Calculated properties

PBEsol (partly with r2SCAN force constants) + T-matrix and Boltzmann transport run on 4H-silicon carbide, Zn dopant on a C site, 4H, C(h) site, neutral charge state, 2 unpaired electrons, defect concentration 1×10²⁰ cm⁻³ (remark: the same calculation in r2SCAN missed its lab check; leaves out scattering by the defect's spin or reorientation; from a small supercell, whose images affect the defect strongly; sensitive to a small gap between the defect's levels) finished: mean defect-induced phonon scattering rate at 2 THz = 3.1 ns⁻¹, mean defect-induced phonon scattering rate at 3 THz = 73 ns⁻¹, mean defect-induced phonon scattering rate at 4 THz = 310 ns⁻¹, mean defect-induced phonon scattering rate at 6 THz = 250 ns⁻¹, mean defect-induced phonon scattering rate at 8 THz = 190 ns⁻¹, mean defect-induced phonon scattering rate at 12 THz = 160 ns⁻¹
PBEsol (partly with r2SCAN force constants) + T-matrix and Boltzmann transport run on monoclinic hafnium oxide [P21/c, #14], F dopant on an O site, 1×10²⁰ defects per cm³ on 3-coordinated O sites, each of charge +1, excluding phonon scattering by free carriers (remark: the same calculation in r2SCAN missed its lab check on dopants that give free carriers; the defect's scattering is probably a little low; the host's anharmonic force constants fit less well than usual) finished: mean defect-induced phonon scattering rate at 1.5 THz = 0.36 ns⁻¹, mean defect-induced phonon scattering rate at 2 THz = 1.2 ns⁻¹, mean defect-induced phonon scattering rate at 3 THz = 7.5 ns⁻¹, mean defect-induced phonon scattering rate at 4 THz = 19 ns⁻¹, mean defect-induced phonon scattering rate at 6 THz = 33 ns⁻¹, mean defect-induced phonon scattering rate at 8 THz = 50 ns⁻¹
r2SCAN + T-matrix and Boltzmann transport run on wurtzite indium nitride [P63mc, #186], H in an interstitial position, 1E20 defects/cc, defect charge +1, free-carrier scattering off (remark: this method missed its lab check on dopants that give free carriers; the defect's scattering is probably a little low; rough, as an atom is too loosely held to be harmonic) finished: mean defect-induced phonon scattering rate at 0.5 THz = 0.014 ns⁻¹, mean defect-induced phonon scattering rate at 1 THz = 0.28 ns⁻¹, mean defect-induced phonon scattering rate at 1.5 THz = 2.4 ns⁻¹, mean defect-induced phonon scattering rate at 2 THz = 22 ns⁻¹, mean defect-induced phonon scattering rate at 3 THz = 43 ns⁻¹, mean defect-induced phonon scattering rate at 4 THz = 31 ns⁻¹
HSE06 (partly with r2SCAN force constants) + T-matrix and Boltzmann transport run on β-Ga2O3 [C2/m], Si on Ga's site, tetrahedral Ga site, charge +1, no free-carrier scattering, 1e20 defects/cm³ (remark: the same calculation in r2SCAN missed its lab check on dopants that give free carriers; the defect's scattering is probably a little low; the longest shear waves are probably too slow) finished: mean defect-induced phonon scattering rate at 1 THz = 0.24 ns⁻¹